Computed values

At the r2SCAN meta-GGA level, CoInSn [F$\bar{4}$3m] shows a per-atom electron population of the occupied Sn(5s) states of 1.3, an occupied Sn 5s band center relative to the Fermi level of -7.60 eV, a per-atom electron population of the occupied Sn(5p) states of 2.7 and an occupied Sn 5p band center relative to the Fermi level of -3.40 eV.
According to r2SCAN meta-GGA, La$_{6}$CoRh$_{2}$Pt [R3] has a ρ × λ (worst axis) of 28.1 ×10⁻¹⁶ Ω m².
According to r2SCAN+rVV10, AgZn2InTe4 [I-42m] has a per-atom electron population of the occupied In(5p) states of 1.7, a per-atom electron population of the occupied Te(5s) states of 1.8, a DOS-weighted average of E − E$_{VBM}$ over occupied Te 5s states of -11.25 eV, a per-atom electron population of the occupied Te(5p) states of 4.8 and a DOS-weighted average of E − E$_{VBM}$ over occupied Te 5p states of -2.60 eV.
At the r2SCAN meta-GGA level, Ta4AuC2S [P-6m2] shows a V/N of 14.2 Å³/atom.
According to r2SCAN meta-GGA, Gd$_{5}$Sn$_{3}$O [P6$_{3}$/mcm] has a nearest-neighbour Gd–O distance of 2.58 angstrom and a nearest-neighbour Gd–Sn distance of 3.12 angstrom.
At the r2SCAN shifted to the HSE06 gap level, Tl$_{2}$Pd$_{3}$(P$_{2}$O$_{7}$)$_{2}$ [Imma] shows an E$_{onset}$ (direct absorption, α = 1/μm) of 3.67 eV, a calculated optical absorption onset relative to E$_{g}$ of 0.28 eV, an E$_{onset}$ (direct absorption, α = 10/μm) of 4.10 eV, a linear absorption coefficient (direct transitions, 589 nm) of 0.00 per μm and a maximum theoretical PV efficiency for a 0.5-micrometer-thick absorber (direct absorption only) of 0.9 %.
According to r2SCAN shifted to the HSE06 gap, GdTmAg$_{2}$O$_{4}$ [P$\bar{3}$m1] has an ordinary index n$_{o}$ at 589 nm (E ⊥ c) of 2.20 and a refractive index at 589 nm for light polarized along c of 2.11.
At the r2SCAN meta-GGA level, La$_{2}$HfPt$_{4}$Si$_{3}$ [P$\bar{4}$m2] shows an unscreened Drude plasma energy of 3.19 eV, a minimum unscreened plasma energy over polarizations of 1.96 eV, a lowest plasmon frequency of 15.19 eV, a total solar absorptance of an opaque surface of 49 %, a VLT (10 nm film) of 36 % and a hyperbolic bandwidth of 0.00 eV.
According to r2SCAN meta-GGA, NiAsP [Pmn2$_{1}$] has an unscreened Drude plasma energy of 3.46 eV, a minimum unscreened plasma energy over polarizations of 3.12 eV, a lowest plasmon frequency of 21.28 eV, a total solar absorptance of an opaque surface of 45 %, a VLT (10 nm film) of 14 % and a hyperbolic bandwidth of 0.00 eV.
At the r2SCAN meta-GGA level, Sr$_{2}$MgRhO$_{6}$ [I4/m] shows an electron density-of-states effective mass of 1.2 mₑ, a CB effective density of states at 300 K of 3.4e+19 cm^-3, a ΔE to next CB (same spin) of 0.51 eV, a hole mass of 4.0 mₑ, a DOS effective mass m*$_{DOS}$ (holes) of 7.1 mₑ and a VB effective density of states at 300 K of 4.8e+20 cm^-3.
According to r2SCAN meta-GGA, CaNiPd$_{2}$Ga$_{4}$ [R$\bar{3}$m] has an absorption cross section per unit volume of a small sphere in water from 400 to 700 nm of 22 μm²/μm³ and an absorption cross section per unit volume of a small sphere in water from 700 to 1350 nm of 5.6 μm²/μm³.
At the r2SCAN meta-GGA level, BaMg$_{5}$ [F$\bar{4}$3m] shows an imaginary part of the interband dielectric function at 3 eV of 5.1 and an imaginary part of the interband dielectric function at 5 eV of 1.5.